Simulation summary

AsCdGeP (space group I212121); GW (G0W0 from r2SCAN); calculated smallest valence-to-conduction band separation at the same k-point: 1.03 eV; renormalisation factor Z at the valence-band maximum: 0.75; quasi-particle pole strength at the conduction band bottom: 0.77; bandgap calculated with spin–orbit coupling (SOC): 1.00 eV; calculated min. direct gap (incl. SOC): 1.00 eV
CoF6FrMg (space group Imma); HSE06; calculated smallest valence-to-conduction band separation at the same k-point: 4.18 eV; bandgap calculated with spin–orbit coupling (SOC): 4.11 eV
O7RuY3 (space group Amm2); HSE06; calculated smallest valence-to-conduction band separation at the same k-point: 2.50 eV
CaCs2O6P2 (space group R-3m); HSE06; calculated smallest valence-to-conduction band separation at the same k-point: 7.22 eV; bandgap calculated with spin–orbit coupling (SOC): 6.61 eV